Computed values

| Crystal | Theory | Remark | Result |
|---|---|---|---|
| rhombohedral MoB2(10-14)/TiSi2(001) (Cmcm) junction, coincidence cell 2 | r2SCAN+rVV10 | - | work of separation 2.91 J/m²; shortest distance across 2.05 Å; contact potential 0.218 eV |
| cubic Ni(100)/rhombohedral NaTmS2(10-14) contact | r2SCAN+rVV10 with HSE06 band edges | this method failed a lab check: a barrier's change between two metals on one substrate; 4f levels left out | electron barrier 0.711 eV; hole barrier 2.46 eV |